Computed values

crystal; symmetry; case; experiment; method; result
NbLiI2Br4; C2; -; -; HSEsol; computed VBM–CBM gap 1.7 eV
Sr3CN3Cl; P3m1; -; -; DD-RSH-CAM with spin-orbit coupling; computed bandgap difference (lowest direct − fundamental, DD-RSH-CAM) 0.28 eV
IrRhMn; P4/mmm; transition: Néel; -; r2SCAN meta-GGA; "ΔE (magnetically ordered → spin-disordered) 222 meV per spin; fraction of the local moment magnitude retained in the spin-disordered state 101 %; change in pressure from ordered to disordered local moments 2.3 GPa"
CrFeY2O6; P21/c; -; -; r²SCAN+U; computed Eg^dir 2.40 eV
half-Heusler RhTiSb; -; -; -; r2SCAN meta-GGA; "ΔrE for release of Sb(s) 1.20 eV per Sb atom; first-step mass loss due to Sb release 44.7 %"
GdPd8Bi; P4/m; -; -; r2SCAN meta-GGA; incompressibility 143 GPa
AlOBr; Pmmn; -; -; rev-vdW-DF2; volume per atom 17 Å^3/atom
ReK2N3; Cmcm; -; -; r²SCAN+rVV10; "calculated density 5.17 g/cm3; energy above the lowest-energy combination of other phases 122 meV per atom; cohesive energy of the solid 4.42 eV/atom"
Na2SO3; P-3; compare: mixture; -; PBE against the same mixture; PBE energy relative to the mixture of competing phases 49 meV per atom
CrV; Cmmm; -; -; r2SCAN meta-GGA; incompressibility 108 GPa
β-vanadia; P21/m; -; V2O5 (Pmmn): density 3.36 g/cm³ (293 K); r²SCAN+U; calculated density 3.71 g/cm3
CoGdSi; P4/nmm; -; -; r2SCAN meta-GGA; volume per atom 18 Å^3/atom